Calculated properties

- PtIn2 (space group Fm-3m): r2SCAN+SOC electronic DOS in a window of about ±0.4 eV centered on the Fermi energy 0.370 states/eV per atom
- TaPt3 (space group P-6m2): RPA@r2SCAN E_form -0.4 eV per atom
- YLuTa₂N₄ (space group P-3m1, #164), 3/3 superlattice: r²SCAN calculated E_gap 0.0 eV
- Ba₂Au₂In (space group Immm, #71): PET-MAD-S 1.6 (machine-learned potential) E_form -0.7 eV per atom
- ZrTiMn₄ (space group F-43m, #216): PET-OMat-S (machine-learned potential) K0 165 GPa
- V2B3 (space group Cmcm): HSE06 calculated E_gap 0.0 eV
- AuInGeSe2S2 (space group C2), 1 + 1 superlattice: PBEsol cell volume per atom 24 Å³ per atom
- Mg2Cd2CoCu3 (space group P4mm), 1 + 1 superlattice: LDA net magnetic moment μ 0.1 μB per atom
- TiZrTa₂Ge₂ (space group I4mm, #107): PET-MAD-S 1.6 (machine-learned potential) elastic stiffness constant C11 157.9 GPa, elastic stiffness constant C12 161.2 GPa, elastic stiffness constant C13 67.74 GPa, elastic stiffness constant C33 287.7 GPa, elastic stiffness constant C44 60.01 GPa, maximum zone-centre phonon frequency ω_max of the modelled cell 252.3 cm^-1
- Ca₂Sn₄Se₃S₃ (space group P2/m, #10), 1/1 superlattice: HSE06 calculated E_gap 0.8 eV
- CoFeAl4 (space group P4/mmm): HSE06 net magnetic moment μ 0.2 μB per atom
- Y₂N (space group P6₃mc, #186): PBEsol electronic DOS in a window of about ±0.4 eV centered on the Fermi energy 0.850 states/eV per atom
- La₂FeIrPd₂Sb₄ (space group P4mm, #99), 1/1 superlattice: LAK electronic DOS in a window of about ±0.4 eV centered on the Fermi energy 0.563 states/eV per atom
- L12 Pt3Pb (space group Pm-3m): rMS-RPBEl (remark: doubtful: it includes the strain energy of another functional's geometry) E_form 0.0 eV per atom
- ErIrGe₃ (space group I4mm, #107): r²SCAN cell volume per atom 19 Å³ per atom
- Ge₂InGaBi₂Se₂ (space group P3m1, #156), 1/1 superlattice: TM (remark: doubtful: it includes the strain energy of another functional's geometry) E_form -0.1 eV per atom
- MnRuAs2P2 (space group P2), 2 + 2 superlattice: PBEsol+DMFT max. long-lived d moment (PM state) 2.240 μ_B, largest instantaneous d-shell moment m_inst 2.708 μ_B
- TiMgGa (space group P6₃/mmc, #194): r2SCAN+D3(BJ)-ATM electronic DOS in a window of about ±0.4 eV centered on the Fermi energy 0.574 states/eV per atom
- Mn4Co2SnSi (space group P-4m2), 1 + 1 superlattice: PBEsol (remark: doubtful) electronic DOS in a window of about ±0.4 eV centered on the Fermi energy 0.815 states/eV per atom, spin polarisation in the vicinity of the Fermi level 48.17 %, largest single-site spin moment (m_max) 3.006 μ_B
- LiCuSiS₃ (space group P1, #1), 2/2 superlattice: PBEsol mean interatomic distance between lithium and its 4 nearest neighbouring atoms 2.375 Å
- Sr₂La₂CoRh (space group C2/m, #12), 2/2 superlattice: PBEsol cell volume per atom 30 Å³ per atom
- Sc2Ir4SnGe (space group P4/nmm), 2 + 2 superlattice: BEEF-vdW (remark: doubtful: it includes the strain energy of another functional's geometry) E_form -0.7 eV per atom
- Ta₂Te₂Se₃S₃ (space group Pm, #6), 1/1 superlattice: PBEsol crystal density 6.912 g/cm³, average nearest-neighbour interatomic distance 2.527 Å, a-axis length 5.853 Å, b 6.373 Å, c-axis lattice parameter 6.120 Å, β angle of the conventional unit cell 91.07 deg
- Ni₃Sn (space group Pmmn, #59): PBEsol electronic DOS in a window of about ±0.4 eV centered on the Fermi energy 0.867 states/eV per atom